Relaxed structures from a DFT study of the etch step CHF3(g) → CHF2 (on 3 Re) + F (on 1 Re) (CHF3 breaking its C-F bond) on bare Re(0001)

They can include metastable forms and reference structures, such as a clean host or a free molecule. Learned potentials proposed many of the starting structures, and made any amorphous part.

A slab (CF3HRe64), relaxed in r2SCAN+rVV10 with the first 32 atoms held:
69
Lattice="11.006 0 0 -5.503 9.5315 0 0 0 25" pbc="T T F"
Re 0 1.589 6
Re 2.752 1.589 6
Re 5.503 1.589 6
Re 8.255 1.589 6
Re -1.376 3.971 6
Re 1.376 3.971 6
Re 4.127 3.971 6
Re 6.879 3.971 6
Re -2.752 6.354 6
Re 0 6.354 6
Re 2.752 6.354 6
Re 5.503 6.354 6
Re -4.127 8.737 6
Re -1.376 8.737 6
Re 1.376 8.737 6
Re 4.127 8.737 6
Re 1.376 0.794 8.226
Re 4.127 0.794 8.226
Re 6.879 0.794 8.226
Re 9.63 0.794 8.226
Re 0 3.177 8.226
Re 2.752 3.177 8.226
Re 5.503 3.177 8.226
Re 8.255 3.177 8.226
Re -1.376 5.56 8.226
Re 1.376 5.56 8.226
Re 4.127 5.56 8.226
Re 6.879 5.56 8.226
Re -2.752 7.943 8.226
Re 0 7.943 8.226
Re 2.752 7.943 8.226
Re 5.503 7.943 8.226
Re 0.001 1.589 10.521
Re 2.751 1.586 10.519
Re 5.503 1.589 10.52
Re 8.254 1.588 10.518
Re -1.374 3.971 10.52
Re 1.373 3.972 10.519
Re 4.128 3.972 10.517
Re 6.879 3.972 10.519
Re -2.751 6.355 10.519
Re 0 6.355 10.519
Re 2.751 6.354 10.519
Re 5.503 6.355 10.52
Re -4.127 8.738 10.521
Re -1.376 8.737 10.519
Re 1.376 8.737 10.519
Re 4.127 8.737 10.517
Re 1.376 0.792 12.613
Re 4.129 0.796 12.609
Re 6.877 0.794 12.61
Re 9.626 0.791 12.602
Re -0.002 3.179 12.614
Re 2.761 3.182 12.6
Re 5.502 3.177 12.612
Re 8.249 3.178 12.606
Re -1.377 5.564 12.608
Re 1.379 5.562 12.607
Re 4.127 5.56 12.611
Re 6.878 5.56 12.61
Re -2.75 7.941 12.609
Re 0 7.943 12.609
Re 2.751 7.943 12.61
Re 5.502 7.939 12.607
H 2.089 2.889 15.618
F 0.083 2.966 15.607
F 1.191 1.094 15.682
C 1.218 2.388 16.047
F 1.226 2.447 17.376

A slab (CF3HRe64), relaxed in r2SCAN+rVV10 with the first 32 atoms held:
69
Lattice="11.006 0 0 -5.503 9.5315 0 0 0 25" pbc="T T F"
Re 0 1.589 6
Re 2.752 1.589 6
Re 5.503 1.589 6
Re 8.255 1.589 6
Re -1.376 3.971 6
Re 1.376 3.971 6
Re 4.127 3.971 6
Re 6.879 3.971 6
Re -2.752 6.354 6
Re 0 6.354 6
Re 2.752 6.354 6
Re 5.503 6.354 6
Re -4.127 8.737 6
Re -1.376 8.737 6
Re 1.376 8.737 6
Re 4.127 8.737 6
Re 1.376 0.794 8.226
Re 4.127 0.794 8.226
Re 6.879 0.794 8.226
Re 9.63 0.794 8.226
Re 0 3.177 8.226
Re 2.752 3.177 8.226
Re 5.503 3.177 8.226
Re 8.255 3.177 8.226
Re -1.376 5.56 8.226
Re 1.376 5.56 8.226
Re 4.127 5.56 8.226
Re 6.879 5.56 8.226
Re -2.752 7.943 8.226
Re 0 7.943 8.226
Re 2.752 7.943 8.226
Re 5.503 7.943 8.226
Re 0 1.592 10.521
Re 2.752 1.588 10.518
Re 5.503 1.588 10.52
Re 8.254 1.588 10.518
Re -1.374 3.97 10.521
Re 1.373 3.97 10.522
Re 4.127 3.972 10.518
Re 6.879 3.971 10.518
Re -2.751 6.354 10.518
Re 0 6.355 10.517
Re 2.751 6.354 10.518
Re 5.503 6.355 10.521
Re -4.127 8.737 10.518
Re -1.376 8.737 10.52
Re 1.376 8.737 10.52
Re 4.127 8.738 10.519
Re 1.379 0.79 12.605
Re 4.126 0.794 12.61
Re 6.879 0.795 12.609
Re 9.63 0.79 12.606
Re -0.001 3.178 12.621
Re 2.757 3.178 12.606
Re 5.501 3.176 12.61
Re 8.249 3.179 12.605
Re -1.379 5.565 12.604
Re 1.38 5.563 12.605
Re 4.128 5.561 12.61
Re 6.878 5.561 12.609
Re -2.752 7.944 12.611
Re 0 7.942 12.609
Re 2.75 7.942 12.609
Re 5.504 7.943 12.61
F -0.088 3.32 15.471
H 1.619 2.273 15.636
C 0.7 2.482 16.19
F 0.009 1.363 16.413
F 0.956 3.07 17.357

A slab (CF3HRe64), relaxed in r2SCAN+rVV10 with the first 32 atoms held:
69
Lattice="11.006 0 0 -5.503 9.5315 0 0 0 25" pbc="T T F"
Re 0 1.589 6
Re 2.752 1.589 6
Re 5.503 1.589 6
Re 8.255 1.589 6
Re -1.376 3.971 6
Re 1.376 3.971 6
Re 4.127 3.971 6
Re 6.879 3.971 6
Re -2.752 6.354 6
Re 0 6.354 6
Re 2.752 6.354 6
Re 5.503 6.354 6
Re -4.127 8.737 6
Re -1.376 8.737 6
Re 1.376 8.737 6
Re 4.127 8.737 6
Re 1.376 0.794 8.226
Re 4.127 0.794 8.226
Re 6.879 0.794 8.226
Re 9.63 0.794 8.226
Re 0 3.177 8.226
Re 2.752 3.177 8.226
Re 5.503 3.177 8.226
Re 8.255 3.177 8.226
Re -1.376 5.56 8.226
Re 1.376 5.56 8.226
Re 4.127 5.56 8.226
Re 6.879 5.56 8.226
Re -2.752 7.943 8.226
Re 0 7.943 8.226
Re 2.752 7.943 8.226
Re 5.503 7.943 8.226
Re 0.023 1.578 10.545
Re 2.74 1.586 10.528
Re 5.504 1.588 10.505
Re 8.254 1.587 10.499
Re -1.374 3.972 10.514
Re 1.371 3.975 10.509
Re 4.121 3.978 10.501
Re 6.877 3.962 10.512
Re -2.755 6.347 10.497
Re -0.008 6.356 10.522
Re 2.748 6.353 10.529
Re 5.495 6.365 10.541
Re -1.374 8.739 10.49
Re 1.377 8.734 10.516
Re 4.138 8.722 10.536
Re -4.127 8.766 10.5
Re 4.116 0.788 12.586
Re 6.876 0.806 12.598
Re 9.636 0.816 12.567
Re -0.014 3.195 12.594
Re 2.754 3.172 12.589
Re 5.503 3.162 12.601
Re 8.26 3.172 12.603
Re 4.132 5.536 12.615
Re -1.378 5.576 12.604
Re 1.363 5.551 12.594
Re 6.906 5.558 12.588
Re -2.8 7.954 12.568
Re -0.032 7.954 12.6
Re 2.735 7.963 12.606
Re 5.474 7.9 12.74
Re 1.378 0.783 12.901
C 4.658 7.502 14.7
F 1.197 0.898 14.796
F 3.332 8.013 14.925
F 4.443 6.112 14.968
H 5.237 7.868 15.554
